Simulation summary

CHOH* fragmentation step giving CH* + OH* on an Mo(111) slab / optB88-vdW//rev-vdW-DF2 (remark: the same calculation in rev-vdW-DF2 missed its lab check) / transition-state energy relative to the adsorbed reactant: 0.20 eV
elementary step SiHF₃* + * → SiF₃* + H* on Rh(211) / RPBE//rev-vdW-DF2 (remark: the path may rise further; it probably has a faster way to split; only an estimate, as no saddle converged; the reactant is unbound in this method, so this means little; the top lies below the separated reactants or products) / transition-state energy relative to the adsorbed reactant: -0.04 eV
the reaction CpH* → (Cp)* + H* on Al-terminated γ-TiAl(110) / RPBE//rev-vdW-DF2 (remark: the reactant is unbound in this method, so this means little) / transition-state energy relative to the adsorbed reactant: 0.74 eV
reaction NiCp(NO)* → Ni(cyclo[CCHCHCHCH])(NO)* + H* on Ni(111) / optB88-vdW//rev-vdW-DF2 (remark: the same calculation in rev-vdW-DF2 missed its lab check) / transition-state energy relative to the adsorbed reactant: 0.89 eV / transition-state energy relative to the gas-phase reactant: -1.35 eV
the reaction HCOOH* → COOH* + H* on Ru(0001) precovered with 1.3 (EtCp) per nm², 1.59 nm² cell / r2SCAN+rVV10//rev-vdW-DF2 (remark: the same calculation in rev-vdW-DF2 missed its lab check on clean surfaces' barriers; the top lies below the separated reactants or products) / transition-state energy relative to the adsorbed reactant: -0.02 eV / reverse barrier referenced to the products adsorbed separately: 1.08 eV
CH₃NH₂* dissociation to CH₂NH₂* + H* over Si-terminated TiSi(210) (lattice constants b < c < a) / r2SCAN+rVV10//rev-vdW-DF2 (remark: the same calculation in rev-vdW-DF2 missed its lab check) / transition-state energy relative to the adsorbed reactant: 1.33 eV / transition-state energy relative to the gas-phase reactant: -0.14 eV
cleavage of fluorine from surface-bound SiF₂N(CH₃)₂, with SiFN(CH₃)₂ and F both staying adsorbed, on NiSi₂(111) terminated by silicon / optB88-vdW//rev-vdW-DF2 (remark: the same calculation in rev-vdW-DF2 missed its lab check) / transition-state energy relative to the adsorbed reactant: 0.80 eV
Mo(HBr)(NH₂)* → Mo(NH₂)* + HBr* on the Mo/N-terminated β-Mo₂N(001) surface / optB88-vdW//rev-vdW-DF2 (remark: the same calculation in rev-vdW-DF2 missed its lab check) / transition-state energy relative to the adsorbed reactant: 0.49 eV